| crystal | case | method | remark | log10 of the net rate per site in s⁻¹, ignoring competing reactions (150 °C) | log10 of the net rate per site in s⁻¹, ignoring competing reactions (250 °C) | log10 of the net rate per site in s⁻¹, ignoring competing reactions (350 °C) | log10 of the net rate per site in s⁻¹, ignoring competing reactions (450 °C) |
|---|---|---|---|---|---|---|---|
| non-crystalline SiO2 with 4.1 surface OH groups per square nanometer | reaction C3H9Si* + H2 → C3H10Si + H* at a full inhibitor layer of (dimethylamino)trimethylsilane (bound by SiMe3(NMe2) + H* → SiC3H9* + C2H7N; 2.8 per nm²), supercell area 1.45 nm², p_gas = 10 Pa | transition-state theory on ωB97M-V//r2SCAN+rVV10 | r2SCAN+rVV10 missed its lab check on layers' densities and losses; one patch of a glass that a learned potential made; the loss may only thin the layer; the slab has a lower form | -28.4 | -22.4 | -18.4 | -15.4 |